| Compound | Space group | Functional | Result |
|---|---|---|---|
| PdNb3S6 | R-3 | r2SCAN | states at the Fermi level per eV per atom of its element (Pd 4d) 0.76; states at the Fermi level per eV per atom of its element (Nb 4d) 1.45; states at the Fermi level per eV per atom of its element (S 3p) 0.29 |
| Sr4Nb3MoO12 | Im-3m | r2SCAN+U | states at the Fermi level per eV per atom of its element (Sr 4d) 0.029; states at the Fermi level per eV per atom of its element (Nb 4d) 0.92; states at the Fermi level per eV per atom of its element (Mo 4d) 0.091; states at the Fermi level per eV per atom of its element (O 2p) 0.056 |
| Cs2HgTeBr6 | Fm-3m | r2SCAN+rVV10 | states at the Fermi level per eV per atom of its element (Hg 5d) 0.001; states at the Fermi level per eV per atom of its element (Te 5s) 0.00; states at the Fermi level per eV per atom of its element (Te 5p) 0.17; states at the Fermi level per eV per atom of its element (Br 4p) 0.018 |
| SrAgGa | Pnma | r2SCAN | states at the Fermi level per eV per atom of its element (Sr 4d) 0.43; states at the Fermi level per eV per atom of its element (Ag 4d) 0.059; states at the Fermi level per eV per atom of its element (Ga 4s) 0.044; states at the Fermi level per eV per atom of its element (Ga 4p) 0.81 |